Crystal	Space group	System	Method	Remark	Result	lab value
monoclinic BaSrCo4O6	No. 12	-	r2SCAN	-	largest local magnetic moment (spin contribution) 0.919 μB	-
tetragonal Ag2ZnCl4	No. 82	Se-on-Cl substitution, 12.5% Se doping	PBEsol+U+SOC	doubtful: the cells may differ in a second way, such as a distortion that only some of them made, so their differences needn't come from the stated change	largest local magnetic moment (spin contribution) 0.376 μB	-
PdCuBr6	C2/m	-	r²SCAN+D3(BJ)	-	largest local magnetic moment (spin contribution) 0.483 μB	-
trigonal NaBaGaF6	No. 149	neutral H interstitial defect, 27 atoms per supercell	HSE06	doubtful: two programs disagree under PBEsol	largest local magnetic moment (spin contribution) 0.849 μB	-
orthorhombic thallium manganese trichloride (TlMnCl3)	No. 62	(010) slab, film 3.8 angstroms in thickness	HSE06	-	largest local magnetic moment (spin contribution) 4.480 μB	-
double perovskite Ca2FeSbO6	-	-	r²SCAN+rVV10	not the ground state	largest local magnetic moment (spin contribution) 4.072 μB	-
triclinic CuZn2P2O8	No. 2	(001) slab, film 12.3 angstroms in thickness	PBEsol	-	largest local magnetic moment (spin contribution) 0.613 μB	-
tetragonal MgMnCu2S4	No. 121	(100) slab, film 8.0 angstroms in thickness	r²SCAN+rVV10	-	largest local magnetic moment (spin contribution) 4.155 μB	-
tetragonal Rb2RuCl4Br2	No. 139	(100) slab, film 10.7 angstroms in thickness	r2SCAN	-	largest local magnetic moment (spin contribution) 1.468 μB	-
trigonal Sr2LaFe3O9	No. 164	-	HSE06	-	largest local magnetic moment (spin contribution) 3.817 μB	Sr2LaFe3O9 (phase not stated): ordered moment 2.8 μB (for Fe, Fe5+ site, charge-ordered state, approximate, neutron diffraction)
tetragonal Ba2UMnS4O2	No. 139	-	PBEsol+SOC	-	largest local magnetic moment (spin contribution) 4.076 μB; largest single-atom μ_orb (magnitude) 0.693 μB	-
CrSeBr	Pmmn	sheet, 2 layers	TASK	-	largest local magnetic moment (spin contribution) 3.485 μB	-
monoclinic Fr4IrO4	No. 12	-	mBEEF	not the ground state	largest local magnetic moment (spin contribution) 1.622 μB	-
orthorhombic CaMn2NAs	No. 63	-	r²SCAN+rVV10	-	largest local magnetic moment (spin contribution) 3.259 μB	-
trigonal In2Al2P3As	No. 156	neutral In vacancy defect (site 2 of 2), 32 atoms per supercell	PBEsol	-	largest local magnetic moment (spin contribution) 0.327 μB	-
Cd2HgSeTe2	P3m1	neutral Hg vacancy (site 1 of 2), 36-atom cell	LDA	-	largest local magnetic moment (spin contribution) 0.000 μB	-